Task: estimate the TPSS result for γ-Ge3N4 [Fd-3m] (remark: doubtful: it includes the strain energy of another functional's geometry).
Answer: relative energy E_rel (reference: P31c structure) 14.90 meV per atom

Q: What does vdW-DF-C09 give for beta-Si3N4 [P63/m] (started as P63/m)?
A: The relative energy E_rel (reference: P31c structure) is -1.63 meV per atom.

Q: What does MACE-MPA-0 (machine-learned potential) give for spinel Sn3N4 [Fd-3m]?
A: The relative energy E_rel (reference: P31c structure) is -119.8 meV per atom.